r2SCAN+rVV10 run on (2×1) Ge(100) with H on every dimer atom, one each, etch step (*Ge)2(*GeH)GeF + F(g) → (*Ge)2GeF2 + *GeH• (F• breaking the Ge-Ge dimer bond), 1.28 nm² cell finished: length of the new Ge-F bond in the product = 1.75 Å